DFT results

| Formula | Symmetry | System | Theory | Remark | Result |
|---|---|---|---|---|---|
| rock-salt AlN co-doped with 25 at.% Ca and 25 at.% Sn (cation basis) | - | zero pressure, one Al24Ca12Sn12N48 SQS | r2SCAN+rVV10 | - | effective coordination number of aluminum 4.7; average bond length of Al 2.027 Å; effective coordination number of tin 5.8; average bond length of Sn 2.200 Å; effective coordination number of calcium 5.7; average bond length of Ca 2.373 Å |
| reaction Rh(acac)(cod)* → Rh(cod)* + acac* on Rh(211) precovered with 7.3 CO per nm² | - | 1.78 nm² cell, acac: acetylacetonate, cod: 1,5-cyclooctadiene | RPBE//rev-vdW-DF2 | no saddle, and the path may rise further; the reactant is unbound in this method, so this means little | maximum energy along the proposed reaction path, relative to the adsorbed reactant 0.55 eV |
| m-zirconia | - | F_O–Hf_Zr, charge +1, on the O site with 3 Zr at 2.05 to 2.16 Å, atom: Hf with 6 O at 2.04 to 2.22 Å and 1 F at 2.15 Å, part of the defect | r2SCAN ΔSCF | such values missed their lab check, which had only other elements; the frozen core may make Hf's shifts 10 to 20% too large | Hf 4f BE shift referenced to the hafnium-on-zirconium defect with charge 0 0.39 eV; initial-state Hf 4f binding-energy shift with respect to the Hf_Zr defect with charge 0 0.35 eV; final-state screening term in ΔEB(Hf 4f) relative to Hf_Zr(q = 0) 0.04 eV |
| Ga_Hf defect near the interface between amorphous HfO2 and the amorphous InGa3Zn2O8 beneath it | - | 0.5 Å into the amorphous HfO2 from interface 1, at a site bonded to 6 O, Fermi level at the VBM of amorphous InGa3Zn2O8, against α-Ga and hcp Hf | r²SCAN | one site in one model; not converged with the cell's size; not checked against measurements | formation energy of the defect with charge q = -1 7.74 eV |
| GeH(SiH3)(OH)-SiH3 + NH4⁺/F⁻ (aqueous Ge–Si cleavage, SiGe cluster model) | - | direct reaction with 1 M pre-associated etchant without forming an adduct, 3 extra explicit solvent waters | PBE0-D3(BJ)/SMD//B3LYP-D4 | this method missed its lab check; no saddle was found, so a constrained structure stands in for it | Gibbs free energy of the first transition state (Ge-F bond formation and Ge-Si bond cleavage) relative to the separated reactants at 25 °C 136.2 kJ/mol |
| 4H-silicon carbide | - | C_Si–Cl_C, 4H host, C-sublattice h site and Si-sublattice k site, 0 charge state, spin-1/2, near-Cs symmetry | PBEsol on HSE06 geometries | - | total spin-up minus spin-down population of the C atoms 0.31 electrons; total spin-up minus spin-down population of the Cl atoms 0.02 electrons; total spin-up minus spin-down population of the Si atoms 0.67 electrons |
| non-crystalline Ga-Zn oxide of metal composition Ga:Zn = 1:1 | - | O atom (bonded to 2 Ga and 1 Zn at 1.85 to 1.98 Å), defect-free, melt-quenched sample 8 | HSE06 on r2SCAN geometries | such values missed their lab check; a learned potential made the glass | ¹⁷O quadrupole coupling constant (C_Q) 4.02 MHz |
| shorted capacitor of wurtzite Al0.67Sc0.33N (0001) on Mo(110) and under Ti-ended TiN(111) | - | 8 cation planes thick, ordered alloy with zigzag chains of the rarer cation, bcc Mo and rock-salt TiN strained to fit the film, abrupt single-domain model, polarized toward the top interface | LDA on r2SCAN+rVV10 geometries | the same calculation in HSE06 missed its lab check; the top electrode is strained by up to 5.6% | Φn (P pointing away from the interface) 0.85 eV; Φn (P pointing toward the interface) 1.44 eV; hole Schottky barrier height with polarization pointing away from the interface 2.02 eV; p-type Schottky barrier with polarisation pointing towards the interface 1.42 eV |
| Cu(dmap)2 adsorbed on Al-terminated θ-CuAl2(001) precovered with 2.7 C2H5 per nm² | - | 1.83 nm² cell, dmap: 1-dimethylamino-2-propoxide | rev-vdW-DF2 | this method missed its lab check on clean surfaces; the surface itself rearranges; an adsorbed state may be short-lived; a bond is so stretched that an adsorbate may be little more than its pieces | coverage-induced change in adsorption energy from the clean surface (positive if weaker) 0.09 eV |
| Si dangling bond with one Ge and two O back-bonds close to the interface between a SiO2 overlayer and Ge(001) | - | 1.1 Å into the amorphous SiO2 from interface 2, total charge +1, reaction: Si-H → bare Si + H in a nearby bond | HISS | one path at one site in one model; a route with other bond changes is lower; more than one step, with one saddle converged; the same calculation in HSE06 missed its lab check | ΔETS vs. neutral passivated site and a hole at the Ge valence band maximum 2.56 eV |
| bare Mo(110) | - | Cl atom (in Cl2W; bonded to W, and to 3 Mo of the surface) of reacted WCl6 (split into Cl2W (on Mo) and 4 × Cl (on Mo)), coverage 0.89 per nm² | PBEsol ΔSCF on r2SCAN+rVV10 geometries | not checked against measurements; other products may be lower | ΔBE(Cl 2p3/2) vs. Cl bonded to W in WCl6(g) (adsorbate-free surface work function Φ added) -1.07 eV |
| protonolysis reaction In(CH3)2Cl(g) + HCl(g) → In(CH3)Cl2(g) + CH4(g) | - | - | ωB97M-V//ωB97X-D3(BJ) | - | ΔHr(T = 298 K) -129.6 kJ/mol; reaction Gibbs energy ΔrG at 100 °C and 1 bar -125.8 kJ/mol; reaction Gibbs energy ΔrG at 200 °C and 1 bar -124.8 kJ/mol; reaction Gibbs energy ΔrG at 300 °C and 1 bar -123.6 kJ/mol; reaction Gibbs energy ΔrG at 400 °C and 1 bar -122.2 kJ/mol |
| gas-phase abstraction Ni(tmeda)Cl2 + NH2 → Ni(CH3N(CH2)CH2CH2N(CH3)CH3)Cl2 + NH3 | - | tmeda: tetramethylethylenediamine | PW6B95-D3(BJ)//ωB97X-D3(BJ) | the same calculation in ωB97M-V missed its lab check on transition metals' reaction enthalpies; spin-contaminated | ΔHr(T = 298 K) -109.3 kJ/mol |
| reaction TiCl4(g) + 12 SiH2I2(g) → TiSi2(s) + 6 SiI4(g) + 4 SiH3Cl(g) + 6 H2(g) | - | - | RPBE//rev-vdW-DF2 | this method missed its lab check, putting depositions too far uphill | electronic reaction energy ΔEr 1.15 eV; Gibbs free energy change at 200 °C for gaseous reactants and products each at 1 bar 0.46 eV; Gibbs free energy change at 300 °C for gaseous reactants and products each at 1 bar 0.35 eV; Gibbs free energy change at 400 °C for gaseous reactants and products each at 1 bar 0.22 eV |
| α-quartz SiO2 | P3221 | B on Si's site next to interstitial Na, charge -1, spin 1/2, about C1 symmetry, nucleus: O with 2 Si at 1.62 to 1.63 Å, 3.26 Å from the atom with the most spin | r2SCAN on HSE06 geometries | this charge is never the stable one; in a test radical the isotropic part was over 25% off the all-electron value | isotropic ¹⁷O HFCC -22.0 MHz; axial component of the ¹⁷O hyperfine tensor, (A∥ − A_iso)/2 -2.90 MHz |
| amorphous InGaZnO4 capped with amorphous Al2O3 | - | O atom (bonded to 1 H at 0.98 Å and 2 In at 2.11 to 2.20 Å; bonded to the added H; 4.1 Å into the amorphous InGaZnO4 from the interface) at C on O's site with added H (charge +7; 2.8 Å into the amorphous InGaZnO4 from the interface) in a stack | HSE06 ΔSCF | atoms' shifts narrowly missed their lab check; one small model of the interface; includes a wider rearrangement of the stack; an unsure alignment; atoms move off their sites | ΔEB(O 1s) relative to the same atom in the defect-free system 2.72 eV |
| the aqueous conversion of [Co(C10H12N2O8)]⁻ (octahedral, singlet, ligand bound by 2 amine N and 4 carboxyl O) to [Co(C10H12N2O8)(H2O)]⁻ (octahedral, singlet, ligand bound by 2 amine N and 3 carboxyl O) | - | balanced by liquid water; ligand, in any protonation state: ethylenediaminetetraacetate | LC-ωPBE-D3(BJ)/SMD//B3LYP-D4 with no outer waters | not checked against measurements | ΔG°(25 °C) 36.9 kJ/mol |
| clean anatase TiO2(101) | - | C atom (in CH3Al; bonded to 3 H and Al) of the adsorbed product of the step AlMe2* → AlMe* + Me* (earlier: AlMe3 monomer dissociates at its bond to Me), adsorbate coverage of 0.86 per nm² | PBEsol ΔSCF on r2SCAN+rVV10 geometries | not checked against measurements; the product may have lower forms | ΔBE(C 1s) vs. C bonded to 3 H and Al in AlMe3(g) -0.55 eV |
| Ru(0001) (clean) | - | band of the Pt-C stretch of CH3 bonded to Pt (mixed with the skeletal bend at C bonded to three C and Pt; skeletal bend at CH bonded to two C, Pt and Ru; one mode per cell) at the reacting site after the step Pt(MeCp)Me3 → C9H15Pt* + H* (Pt(MeCp)Me3 dissociates at a C-H bond of the ring's methyl), cell area 1.0 nm² | r2SCAN+rVV10 | not checked against measurements; the product may have lower forms | infrared band strength per cell for out-of-plane polarisation 7.9 km/mol |
| Ga-O bond breaking by H3PO4(aq) in Ga2O3 modeled as a Ga(OH)2(H2O)-OGa(OH)2(H2O) cluster | - | 3 extra explicit H2O, [etchant] = 1 M, incoming ligand coordinates to the metal first | r2SCAN-D4/SMD//B3LYP-D4 | this method missed its lab check; includes the metal's uptake of water; the metal may hold too few waters; forms with a further bridge, which can be much lower, were left out | Gibbs free energy of the reactant complex relative to the separated reactants at 25 °C -46.5 kJ/mol; Gibbs free energy of the first transition state (Ga-O bond formation) relative to the separated reactants at 25 °C -26.9 kJ/mol; free energy of the second transition state (Ga–O bond breaking) relative to the isolated reactants at 25 °C -31.0 kJ/mol; ΔG of the product complex vs. separated reactants (25 °C) -54.3 kJ/mol |
| protonolysis reaction Ga(CH3)3(g) + CH3CH2OH(g) → Ga(CH3CH2O)(CH3)2(g) + CH4(g) | - | - | PW6B95-D3(BJ)//ωB97X-D3(BJ) | the same calculation in ωB97M-V missed its lab check on activation energies | Δ‡H at 298 K (singlet PES, referenced to separated reactants) 32.1 kJ/mol |
| Y atom dissolved interstitially in amorphous Ta2O5 | - | EF = (E_VBM + E_CBM)/2 | PBEsol on r2SCAN geometries | not checked against measurements; a learned potential made the glass | lowest-energy charge state 3 e |
| the aqueous cleavage of the Si-N bond of SiF3-N(SiH3)2 (a cluster model of silicon nitride) by acid hydrolysis with H3O⁺ | - | 1 further explicit water, etchant at 1 mol/L, an alternative to the lowest path found, associative path | r2SCAN-D4/SMD//B3LYP-D4 | this method missed its lab check; with so few waters the barrier may be far off; ωB97M-V's Si-N barriers are far below those from measured etch rates | Δ‡G at 25 °C (greatest increase from the reactants or any preceding local minimum) 90.2 kJ/mol |
| non-crystalline In-Ga oxide of metal composition In:Ga = 3:1 | - | In atom (bonded to 6 O; 3.72 Å from the defect) at an O vacancy (charge 0; the missing O was bonded to 4 In; nearest metals In at 1.7 Å, In at 2.2 Å, In at 2.4 Å, In at 2.8 Å and In at 3.3 Å) | LAK on r2SCAN geometries | such values missed their lab check, which had only other elements; a learned potential made the glass; it may ionize in a larger cell | quadrupole coupling constant C_Q of ¹¹⁵In -208 MHz |